DFT results

BaSi2 (C2/m), (010) surface, 4.2 Å film / HSE06 hybrid DFT (remark: doubtful: it includes the strain energy of another functional's geometry) / surface energy γ: 0.60 J/m^2